DFT results

Crystal & Symmetry & System & Functional & Result \\
\hline
Rb$_{2}$AuCl & Cmcm, no. 63 & - & MGGAC & theoretical bandgap energy 0.52 eV \\
NaMnSb & P4/nmm, no. 129 & -1.5% [100] uniaxial strain & DFT-LDA & magnetization M 0.00 μ_B/atom \\
Cs$_{2}$P$_{2}$SO$_{5}$ & Imm2, no. 44 & biaxially strained by -1% in the (001) plane & rSCAN & theoretical direct band gap 4.708 eV \\
NaRa2O6Cl & Fm-3m & - & r²SCAN+D3(BJ) & cell volume per atom 13.8 A^3/atom \\